Calculated properties

Within DFT (r2SCAN), the (1 0 0) Cs2H2SiP4O14 surface (space group P-1, #2) (HO2-terminated, with O, CsO3, Cs, 2 P, P, P and 4 O beneath) is found to have a filled surface-state position with respect to the VB maximum of 0.25 eV and a scalar surface stress ½ Tr f (positive if tensile) of 0.2 N/m.

Within r2SCAN+rVV10, the (10-14) KSmS2 surface (space group R-3m, #166) (S-terminated, with KSm beneath) (remark: 4f levels left out) is found to have a filled surface-state position with respect to the VB maximum of 0.13 eV and a scalar surface stress ½ Tr f (positive if tensile) of 0.5 N/m.

the (1 0 0) Ba2BiAlS5 surface (space group Cmc21, #36) (Ba2BiAlS5-terminated, with Ba2BiAlS5 beneath) was studied in r2SCAN+rVV10, where its filled surface-state position with respect to the VB maximum equals 0.22 eV, its energy of the lowest unoccupied surface state below the CBM equals 0.36 eV and its scalar surface stress ½ Tr f (positive if tensile) equals -0.1 N/m.

the (1 1 0) CoCr2O4 spinel surface (terminated by half a plane of O, with half a plane of Cr, half a plane of O and CoCrO2 beneath) was studied in r2SCAN+U, where its filled surface-state position with respect to the VB maximum equals 0.83 eV, its energy of the lowest unoccupied surface state below the CBM equals 0.74 eV and its scalar surface stress ½ Tr f (positive if tensile) equals -0.4 N/m.

The (10-10) surface of Fe2(SeO3)3 (space group P63/m) (ending in O over Se and 2 O) was studied in r2SCAN+U, where its filled surface-state position with respect to the VB maximum equals 0.71 eV and its scalar surface stress ½ Tr f (positive if tensile) equals -0.4 N/m.

the (1 0 0) Rb3AsO4 surface (space group Pnma, #62) (O-terminated, with 2 Rb beneath) was studied in DFT (r2SCAN), where its filled surface-state position with respect to the VB maximum equals 0.54 eV and its scalar surface stress ½ Tr f (positive if tensile) equals 0.3 N/m.

The (10-12) surface of BiCoSeO6 (space group P-31c) (ending in 3 O over O) was studied in r2SCAN+U, where its filled surface-state position with respect to the VB maximum equals 0.57 eV and its scalar surface stress ½ Tr f (positive if tensile) equals 0.6 N/m.

the (1 1 -2) KCrV2O7 surface (space group P2/c, #13) (terminated by half a plane of O, with half a plane of O and O beneath) was studied in r2SCAN+U, where its filled surface-state position with respect to the VB maximum equals 0.37 eV and its scalar surface stress ½ Tr f (positive if tensile) equals 0.6 N/m.

Within DFT (r2SCAN), the (3 1 1) Sm2SCl4 surface (space group C2/c, #15) (terminated by 2 Cl, with SCl beneath) (remark: 4f levels left out) is found to have a filled surface-state position with respect to the VB maximum of 0.27 eV and a scalar surface stress ½ Tr f (positive if tensile) of 0.2 N/m.

Within DFT (r2SCAN), the (1 1 1) HgF2 surface (space group Fm-3m, #225) (F-terminated, with Hg beneath) is found to have a filled surface-state position with respect to the VB maximum of 0.21 eV and a scalar surface stress ½ Tr f (positive if tensile) of 1.0 N/m.

Within r2SCAN+rVV10, the (0 1 0) Ag2ZnI4 surface (space group Pmn21, #31) (Ag2I2-terminated, with Zn beneath) is found to have a filled surface-state position with respect to the VB maximum of 0.13 eV and a scalar surface stress ½ Tr f (positive if tensile) of 0.0 N/m.

Within r2SCAN+U+rVV10, the (10-17) BiI3-type FeCl3 surface (Cl-terminated, with Fe beneath) is found to have a filled surface-state position with respect to the VB maximum of 0.19 eV and a scalar surface stress ½ Tr f (positive if tensile) of 0.0 N/m.

the (1 1 0) InGaN2 surface (space group I-42d, #122) (N-terminated, with InGa beneath) was studied in DFT (r2SCAN), where its filled surface-state position with respect to the VB maximum equals 0.11 eV and its scalar surface stress ½ Tr f (positive if tensile) equals -0.3 N/m.

the (1 1 0) YGaF6 surface (space group Fm-3m, #225) (terminated by 2 F, with YGaF2 beneath) was studied in DFT (r2SCAN), where its filled surface-state position with respect to the VB maximum equals 3.07 eV, its energy of the lowest unoccupied surface state below the CBM equals 0.82 eV and its scalar surface stress ½ Tr f (positive if tensile) equals 0.0 N/m.

the (0 1 0) Zn2BeO3 surface (space group Imm2, #44) (Zn-terminated, with O beneath) was studied in DFT (r2SCAN), where its filled surface-state position with respect to the VB maximum equals 0.40 eV and its scalar surface stress ½ Tr f (positive if tensile) equals -0.2 N/m.

Within DFT (r2SCAN), the (1 0 -1) Sr2TmSbO6 surface (space group P21/c, #14) (O-terminated, with O and O beneath) (remark: 4f levels left out) is found to have a filled surface-state position with respect to the VB maximum of 0.66 eV, an energy of the lowest unoccupied surface state below the CBM of 1.32 eV and a scalar surface stress ½ Tr f (positive if tensile) of 1.2 N/m.